formula & space group & method & remark & mixing enthalpy with respect to I4/mmm Cs$_{3}$Ag$_{2}$Cl$_{2}$Br$_{3}$ and I4/mmm Cs$_{3}$Au$_{2}$Cl$_{2}$Br$_{3}$ [meV/atom] \\
\hline
Cs3AgAuCl2Br3 & I4mm & optB88-vdW & doubtful: the cell and its end members may not have kept one structure & 1.081 \\